Simulation summary

the study of a defect (r2SCAN+rVV10, against HSE06's band edges, with one trapped carrier's self-interaction removed) predicts that Sb on Te's site in CdBeTe2 (space group Pca21) has an E_f(defect) at E_F = (E_V + E_C)/2 for the most favorable chemical potentials of 0.19 eV. the study of a defect (r2SCAN, against HSE06's band edges) gives the Ni_Cu defect in CuAlTe2 (copper aluminum telluride) (space group I-42d, No. 122) an E_f(defect) at E_F = (E_V + E_C)/2 for the most favorable chemical potentials of 0.67 eV. the study of a defect (r2SCAN, against HSE06's band edges) gives the N_O defect in sinhalite (MgAlBO4) an E_f(defect) at E_F = (E_V + E_C)/2 for the most favorable chemical potentials of 1.74 eV. the study of a defect (r2SCAN, against HSE06's band edges) predicts that the Co_Ni defect in KNi2AlO6 (space group P-31m, No. 162) has an E_f(defect) at E_F = (E_V + E_C)/2 for the most favorable chemical potentials of 0.72 eV. the study of a defect (r2SCAN, against HSE06's band edges, with one trapped carrier's self-interaction removed) gives the Be_Al defect in neodymium aluminate perovskite (space group R-3c, No. 167) an E_f(defect) at E_F = (E_V + E_C)/2 for the most favorable chemical potentials of 0.67 eV. the study of a defect (r2SCAN, against HSE06's band edges) predicts that the Cu_i defect in PtGe2O6 (space group Pbcn, No. 60) has an E_f(defect) at E_F = (E_V + E_C)/2 for the most favorable chemical potentials of 4.25 eV and a copper interstitial defect formation energy relative to the pure element, with the Fermi level at midgap of 3.36 eV. the study of a defect (r2SCAN+rVV10, against HSE06's band edges) predicts that the H_i defect in luzonite-type Ga3AlAs4 has an E_f(defect) at E_F = (E_V + E_C)/2 for the most favorable chemical potentials of 2.16 eV. the study of a defect (r2SCAN+rVV10, against HSE06's band edges, with one trapped carrier's self-interaction removed) gives the As_Se defect in NaLaSe2 (space group C2/m, No. 12) an E_f(defect) at E_F = (E_V + E_C)/2 for the most favorable chemical potentials of 0.29 eV. the study of a defect (r2SCAN, against HSE06's band edges) predicts that P on S's site in YAgS2 (space group Pnma) has an E_f(defect) at E_F = (E_V + E_C)/2 for the most favorable chemical potentials of 1.23 eV. the study of a defect (r2SCAN+rVV10, against HSE06's band edges) gives interstitial H in CdZnBe2Te4 (space group I-4) an E_f(defect) at E_F = (E_V + E_C)/2 for the most favorable chemical potentials of 1.80 eV. the study of a defect (r2SCAN, against HSE06's band edges) predicts that the Au_i defect in Ac2AlTiO5N (space group I4mm, No. 107) has an E_f(defect) at E_F = (E_V + E_C)/2 for the most favorable chemical potentials of 8.12 eV and a gold interstitial defect formation energy relative to the pure element, with the Fermi level at midgap of 8.00 eV. the study of a defect (r2SCAN+rVV10, against HSE06's band edges) gives the H_i defect in Be3Si3B2As8 (space group P-4, No. 81) an E_f(defect) at E_F = (E_V + E_C)/2 for the most favorable chemical potentials of 1.74 eV. the study of a defect (r2SCAN+rVV10, against HSE06's band edges) gives interstitial H in SbAs3Se6 (space group P21/m) an E_f(defect) at E_F = (E_V + E_C)/2 for the most favorable chemical potentials of 1.13 eV. the study of a defect (r2SCAN, against HSE06's band edges, with one trapped carrier's self-interaction removed) predicts that the Ge_As defect in GaAl2As2P (space group Cmc2_1, No. 36) has an E_f(defect) at E_F = (E_V + E_C)/2 for the most favorable chemical potentials of 0.67 eV. the study of a defect (r2SCAN, against HSE06's band edges) gives the H_i defect in Be2TeSe (space group Pna2_1, No. 33) an E_f(defect) at E_F = (E_V + E_C)/2 for the most favorable chemical potentials of 1.66 eV. the study of a defect (r2SCAN, against HSE06's band edges) gives interstitial H in BaCu2Se2 (space group Pnma) an E_f(defect) at E_F = (E_V + E_C)/2 for the most favorable chemical potentials of 1.91 eV. the study of a defect (r2SCAN+rVV10, against HSE06's band edges, with one trapped carrier's self-interaction removed) predicts that the Rb_Sr defect in Sr3Se2Br2 (space group R-3m, No. 166) has an E_f(defect) at E_F = (E_V + E_C)/2 for the most favorable chemical potentials of 0.67 eV. the study of a defect (r2SCAN, against HSE06's band edges) gives the N_O defect in zircon-type tantalum borate an E_f(defect) at E_F = (E_V + E_C)/2 for the most favorable chemical potentials of 2.07 eV. the study of a defect (r2SCAN+rVV10, against HSE06's band edges) gives the H_i defect in HgZnSbI (space group Pmma, No. 51) an E_f(defect) at E_F = (E_V + E_C)/2 for the most favorable chemical potentials of 0.98 eV. the study of a defect (r2SCAN+rVV10, against HSE06's band edges) gives the Li_Mg defect in chalcopyrite MgSnAs2 an E_f(defect) at E_F = (E_V + E_C)/2 for the most favorable chemical potentials of 0.58 eV. the study of a defect (r2SCAN+rVV10, against HSE06's band edges) predicts that Li on Be's site in MgBe12C5N2 (space group R-3m) has an E_f(defect) at E_F = (E_V + E_C)/2 for the most favorable chemical potentials of -0.10 eV. the study of a defect (r2SCAN, against HSE06's band edges) predicts that the Co_Ni defect in Zn2Ni3O8 (space group C2/m, No. 12) has an E_f(defect) at E_F = (E_V + E_C)/2 for the most favorable chemical potentials of 0.23 eV. the study of a defect (r2SCAN, against HSE06's band edges, with one trapped carrier's self-interaction removed) gives the Na_i defect in SiO2 (silicon dioxide) (space group Ia-3, No. 206) an E_f(defect) at E_F = (E_V + E_C)/2 for the most favorable chemical potentials of 0.18 eV and a sodium interstitial defect formation energy relative to the pure element, with the Fermi level at midgap of -0.85 eV. the study of a defect (r2SCAN, against HSE06's band edges) predicts that the H_i defect in Cu4Si4As4SeS3 (space group R3m, No. 160) has an E_f(defect) at E_F = (E_V + E_C)/2 for the most favorable chemical potentials of 1.73 eV. the study of a defect (r2SCAN, against HSE06's band edges) gives the H_i defect in Sc2Mo3O12 (scandium molybdate) (space group Ia-3d, No. 230) an E_f(defect) at E_F = (E_V + E_C)/2 for the most favorable chemical potentials of -0.09 eV. the study of a defect (r2SCAN, against HSE06's band edges) predicts that the Zn_Ga defect in GaRhO3 (space group P6_3/mmc, No. 194) has an E_f(defect) at E_F = (E_V + E_C)/2 for the most favorable chemical potentials of 0.29 eV. the study of a defect (r2SCAN, against HSE06's band edges, with one trapped carrier's self-interaction removed) gives the K_Ba defect in Ba4Pb2Ga3Ta3O18 (space group Imm2, No. 44) an E_f(defect) at E_F = (E_V + E_C)/2 for the most favorable chemical potentials of -0.44 eV. the study of a defect (r2SCAN, against HSE06's band edges) gives interstitial H in Cu2ZnSiSe4 (space group I-4) an E_f(defect) at E_F = (E_V + E_C)/2 for the most favorable chemical potentials of 1.89 eV. the study of a defect (r2SCAN, against HSE06's band edges) gives the Va_Cu defect in Cu2MgTiO4 (space group C2/c, No. 15) an E_f(defect) at E_F = (E_V + E_C)/2 for the most favorable chemical potentials of 0.39 eV. the study of a defect (r2SCAN+rVV10, against HSE06's band edges) gives interstitial H in In2Al2SbAs3 (space group C2) an E_f(defect) at E_F = (E_V + E_C)/2 for the most favorable chemical potentials of 1.76 eV. the study of a defect (r2SCAN+rVV10, against HSE06's band edges) gives the Sb_Te defect in Si4Te5Se3 (space group P2_1/c, No. 14) an E_f(defect) at E_F = (E_V + E_C)/2 for the most favorable chemical potentials of 1.56 eV. the study of a defect (r2SCAN, against HSE06's band edges) gives the In_Cd defect in CuCd2GaS4 (space group I-42m, No. 121) an E_f(defect) at E_F = (E_V + E_C)/2 for the most favorable chemical potentials of -0.14 eV.